Computed values

At the DFT (PBEsol) level, F migration by the interstitial mechanism in 4H-SiC [P63mc] (path: the lowest for long-range travel within one plane, charge -1) (remark: a rival form or path lies close; not checked against measurements) shows a lowest eigenvalue of the saddle-point elastic dipole tensor relative to the orientation-averaged ground state (positive for lattice expansion) of -2.9 eV, an intermediate principal component of the activation elastic dipole, saddle point minus orientation-averaged ground state (positive if it expands the crystal) of -1.2 eV and a highest principal value of the activation elastic dipole tensor (saddle point minus orientation-averaged ground state, positive for expansion) of 23.1 eV.